DFT results

Pu4Fe3Al16 (P4/mmm) was studied in DFT-r2SCAN, where its modulus of the Pu atomic spin moment with SO coupling equals 4.69 μ_B and its total spin magnetization with SOC equals 0.98 μB per formula unit.